First-principles data

Crystal; Symmetry; Case; Functional; Result
intermetallic Fe2CoNi5; Pmmm; -; EAM (force field); bulk modulus B0 160 GPa
HfSi5C6; P3m1; -; r2SCAN; CBM effective mass 0.91 m₀
Cd8Se3Te5; Pm; Pm order with 50% unlike pairs; MACE-MPA-0 (machine-learned potential); formation energy from the elements -0.54 eV per atom
thortveitite-type In2Si2O7; -; -; PBEsol; formation energy from the elements -2.35 eV per atom